First-principles data

- W2SiP [P4mm]: PET-OMat-S (machine-learned potential) formation energy -0.27 eV per atom
- Ti2Rh2Co3Ni [Fmmm]: DFT-r2SCAN formation energy -0.33 eV per atom
- La2AgGa3 [P3m1]: PET-OMAD-S (machine-learned potential) formation energy -0.60 eV per atom
- Ca4ClF7 [Pm]: mBEEF formation energy -3.93 eV per atom